| compound | case | method | remark | apparent barrier (transition state vs. separated reactants) [eV] | activation barrier from the adsorbed state [eV] | increase in TS energy caused by the inhibitor, relative to the uninhibited surface, each at its best site [eV] |
|---|---|---|---|---|---|---|
| bare (111) face of copper | reaction Hf(NEtMe)4 → C12H31HfN4* + H* (by C-H scission; Hf(NEtMe)4 = tetrakis(ethylmethylamido)hafnium) at a full inhibitor layer of butanethiol (bound by BuSH → C4H9S* + ½ H2; 6.1 per nm²), A = 1.48 nm² per cell | optB88-vdW//r2SCAN+rVV10 | not checked against measurements; a surface atom is drawn up, over an unknown barrier; from a constrained structure, not a true saddle | 2.28 | 3.12 | 3.21 |